Calculated properties

[r2SCAN] V3W2Al (space group P4/mmm), neutral vanadium on the Al site, 24-atom cell, chemical potentials of the pure elements: ΔE_f = 0.70 eV